With r²SCAN, we obtain for HgMg$_3$S$_2$Se$_2$ in Pmm2, orthorhombic a ΔE$_f$ of -1.21 eV per atom. With SevenNet-l3i5 (machine-learned potential), we obtain for AgGaO2 in P3m1 a ΔE$_f$ of -0.94 eV per atom. With PBE, we obtain for Fe$_2$Au$_3$ in I4/mmm, tetragonal a ΔE$_f$ of 0.11 eV per atom. Calculations on La$_4$Mn$_3$FeSi$_4$ in I$\bar{4}$2m, tetragonal with SevenNet-l3i5 (machine-learned potential) yield a ΔE$_f$ of -0.55 eV per atom. With WC, we obtain for InGa5As3Bi3 in P3m1 a ΔE$_f$ of -0.05 eV per atom. With PET-MAD-S 1.6 (machine-learned potential), we obtain for LiPdGaH$_6$ in P$\bar{3}$1c, trigonal a ΔE$_f$ of 0.06 eV per atom. With PBEsol, we obtain for SmLaRh$_2$Pt$_2$ in Imm2, orthorhombic a ΔE$_f$ of -0.86 eV per atom. With LAK, we obtain for ZnSiSb2 in R3m (remark: doubtful: it includes the strain energy of another functional's geometry) a ΔE$_f$ of 0.06 eV per atom.